Simulation summary

When the adsorbed product of the step OH* + H2O2 → OOH* + H2O on hydroxylated anatase TiO₂(001) at a terminal OH coverage of 4.7 nm⁻² (adsorbate coverage of 0.78 per nm²) is calculated with r2SCAN on r2SCAN+rVV10 geometries (remark: the real surface's full reconstruction is left out; the product may have lower forms), the E_vac(with adsorbate) − E_vac(without adsorbate) is -0.09 eV.
When intact adsorbed BMe3 on hydroxylated m-HfO₂(-111) with terminal and bridging OH coverages of 2.3 and 2.3 nm⁻² (adsorbate coverage of 0.76 per nm²) is calculated with r2SCAN on r2SCAN+rVV10 geometries, the E_vac(with adsorbate) − E_vac(without adsorbate) is 0.44 eV.
When the adsorbed product of the step Si-H* + AlCl3 → Si-AlCl2* + HCl on (100)-oriented Si₀.₅Ge₀.₅ in the 2×1 dimer reconstruction with one chemisorbed H at every dimer atom (adsorbate coverage of 0.82 per nm²) is calculated with r2SCAN on r2SCAN+rVV10 geometries (remark: one random arrangement of the alloy; the product may have lower forms), the E_vac(with adsorbate) − E_vac(without adsorbate) is 0.34 eV.
When the adsorbed product of the step S-H* + MoO2Cl2 → S-MoO2Cl* + HCl on (SH + H)/Ge(100)-(2×1) (one pair per dimer, all SH on one side of the row) (adsorbate coverage of 0.78 per nm²) is calculated with r2SCAN on r2SCAN+rVV10 geometries (remark: the product may have lower forms), the E_vac(with adsorbate) − E_vac(without adsorbate) is 0.19 eV.
We ran r2SCAN on r2SCAN+rVV10 geometries on the adsorbed product of the step O-H* + O-Zr(C5H5)(NMe2)2* → (O)2Zr(C5H5)(NMe2)* + HNMe2 (earlier: ZrCp(NMe2)3 binds at O-H and loses NMe2 as HNMe2) on hydroxylated hexagonal La2O3(0001), with 10.0 OH per nm² (coverage 0.83 per nm²) (remark: one of several forms of this termination; the surface is metastable, as it has a lower form; the product may have lower forms) and found that its E_vac(with adsorbate) − E_vac(without adsorbate) is 0.75 eV.
When intact adsorbed CHF3 on clean monoclinic ZrO₂(-111) slab (adsorbate coverage of 0.75 per nm²) is calculated with r2SCAN on r2SCAN+rVV10 geometries, the E_vac(with adsorbate) − E_vac(without adsorbate) is -0.06 eV.
When intact adsorbed RuCp2 on hydroxylated (0001) surface of α-Al₂O₃ with a bridging OH density of 15.3 nm⁻² (adsorbate coverage of 0.73 per nm²) is calculated with r2SCAN on r2SCAN+rVV10 geometries, the E_vac(with adsorbate) − E_vac(without adsorbate) is 0.06 eV.
When the adsorbed product of the step O-Ru(C5H5)* + HCOOH → O-Ru(O2CH)* + CpH (earlier: RuCp2 binds at O-H and loses Cp as CpH) on α-cristobalite SiO2(101) with 4.9 single silanols per nm² (coverage 0.61 per nm²) is calculated with r2SCAN on r2SCAN+rVV10 geometries (remark: the product may have lower forms), the E_vac(with adsorbate) − E_vac(without adsorbate) is -0.26 eV.
We ran r2SCAN on r2SCAN+rVV10 geometries on intact adsorbed RuCp2 on bare (0001) face of beta-Si₃N₄ (adsorbate coverage of 0.67 per nm²) (remark: the surface is metastable, as it has a lower form; partly dissociated, with a bond stretched by over 18%) and found that its E_vac(with adsorbate) − E_vac(without adsorbate) is -1.39 eV.
We ran r2SCAN on r2SCAN+rVV10 geometries on reacted trisilylamine (split into H8NSi3 (on Ga and O) and H (on Ga)) on bare (010) face of beta-Ga₂O₃ (adsorbate coverage of 0.73 per nm²) (remark: the surface is metastable, as it has a lower form; other products may be lower) and found that its E_vac(with adsorbate) − E_vac(without adsorbate) is -0.90 eV.
When intact adsorbed MoO2Cl2 on GaN (10-10) face with all top gallium sites singly occupied by NH₂ and all top nitrogen sites singly occupied by hydrogen (adsorbate coverage of 1.01 per nm²) is calculated with r2SCAN on r2SCAN+rVV10 geometries, the E_vac(with adsorbate) − E_vac(without adsorbate) is 1.84 eV.